First-principles data

Calculations on a free-standing (110) film of 6 cation layers cut from rutile (P42/mnm) GeO2 (2×1 cell, bare, doped with 1 Hf for Ge per 36 Å² cell, dopants in the second cation layer) with one-shot HSE06 on r2SCAN+rVV10 orbitals and geometries (remark: the same calculation in r2SCAN+rVV10 missed its lab check) yield a segregation energy from the film's middle (negative if favorable) of -0.201 eV per Hf.